film of copper dialuminide (101) on magnesium oxide (100) by r²SCAN+rVV10 (remark: this method failed a lab check: work of separation) -> work of separation per unit area 0.717 J/m^2
film of chromium dioxide (100) on calcium selenide (100) by r²SCAN+rVV10 (remark: this method failed a lab check: work of separation) -> work of separation per unit area 0.661 J/m^2
film of ruthenium aluminide (100) on Ga₄GeO₈ (201̄) by r²SCAN+rVV10 (remark: this method failed a lab check: work of separation) -> work of separation per unit area 1.24 J/m^2
film of gallium antimonide (110) on ilmenite-type calcium stannate (011̄2) by r²SCAN+rVV10 -> work of separation per unit area 0.660 J/m^2, shortest interfacial contact distance 1.93 Å, interface dipole 1.01 eV
Mg-ended potassium magnesium fluoride (001)–cobalt (0001) interface by r²SCAN+rVV10 with HSE06 band edges -> φ_Bn 4.69 eV
I41/amd Mo2N(101) on C2/c Ta2O5(110) by r²SCAN+rVV10 -> shortest interfacial contact distance 2.06 Å, interface dipole 0.328 eV
film of sodium (110) on Mo₃B₂ (100) by r²SCAN+rVV10 -> work of separation per unit area 1.58 J/m^2, shortest interfacial contact distance 2.73 Å, work function difference (Na minus Mo₃B₂) -1.61 eV
film of palladium (100) on cuprous oxide (110) by r²SCAN+rVV10 (remark: this method failed a lab check: work of separation) -> work of separation per unit area 2.10 J/m^2